1. HfTiN2 (R-3m): DFT (r2SCAN) work function of the lowest termination of the easiest face where N is richest 2.35 eV